First-principles data

When CdTe (F-43m) is measured, the shear modulus is 14.2 GPa and the Young's modulus is 36.5 GPa. We ran Stillinger-Weber (force field) on wurtzite CdTe (space group P63mc) and found that its shear modulus (Hill average) is 19.95 GPa, its Young's modulus (Hill average) is 51.76 GPa, its elastic constant C11 is 70.59 GPa, its elastic constant C12 is 30.35 GPa, its elastic constant C13 is 26.96 GPa and its elastic constant C33 is 74.00 GPa.
When intermetallic PdAgAuIn (space group #156) is calculated with PET-OMat-S (machine-learned potential), the shear modulus (Hill average) is 18.05 GPa, the Young's modulus (Hill average) is 50.67 GPa, the elastic constant C11 is 90.83 GPa, the elastic constant C12 is 73.38 GPa, the elastic constant C13 is 95.83 GPa and the elastic constant C33 is 161.8 GPa.
When Al₂AsSb (space group #156) is calculated with PET-OMat-S+D3(BJ) (machine-learned potential), the shear modulus (Hill average) is 31.48 GPa, the Young's modulus (Hill average) is 80.74 GPa, the elastic constant C11 is 106.4 GPa, the elastic constant C12 is 44.12 GPa, the elastic constant C13 is 32.06 GPa and the elastic constant C33 is 128.0 GPa.
Experimentally, GaAs (F-43m) has a shear modulus of 48.7 GPa and a Young's modulus of 117 GPa. When 2H-GaAs is calculated with DFT-r2SCAN, the shear modulus (Hill average) is 46.47 GPa, the Young's modulus (Hill average) is 115.3 GPa, the elastic constant C11 is 142.4 GPa, the elastic constant C12 is 47.53 GPa and the elastic constant C13 is 30.52 GPa.